hexagonal indium mononitride, under uniaxial strain of +3% in the [0001] direction, other dimensions fixed by vdW-DF-cx → lowest ω_opt(Γ) (< 0 if imaginary) 80.99 cm^-1